Crystal & System & Theory & Remark & Segregation energy from its most stable site in bulk Ru (negative if bound) (most stable site) [eV] \\
\hline
Mo at the symmetric (20$\bar{2}$1)[1$\bar{2}$10] tilt GB in Ru (hcp) & solute concentration per unit boundary area: 1.39 nm⁻² & RPBE & the same calculation in r2SCAN missed its lab check & -0.19 \\